Simulation summary

With RPBE, we obtain for Co diffusion along the Cu(111)/β-Si3N4(0001) coincidence interface (matched at 9:1 surface cells, rotated by 0°, Si3N4 strained by -0.3% and -0.3%) (remark: the same calculation in r2SCAN missed its lab check; an idealized interface) a migration energy of the Co–vacancy pair on Cu sites along [-101] of 1.38 eV, a migration energy of the Co–vacancy pair on Cu sites along [1-21] of 1.38 eV, an Em^[-101] (Co interstitial/interstitialcy) of 1.70 eV and an Em^[1-21] (Co interstitial/interstitialcy) of 1.70 eV.